HSE06 on r2SCAN geometries run on amorphous-phase InGaZnO₄, Ga atom (bonded to 5 O; 3.02 Å from the defect) at interstitial H (charge +1; as a hydroxyl; nearest metals In at 2.6 Å, In at 2.7 Å, Ga at 3.0 Å, Ga at 3.0 Å and Zn at 3.4 Å) (remark: such values missed their lab check; a learned potential made the glass) finished: NQCC C_Q for Ga-71 = 13.8 MHz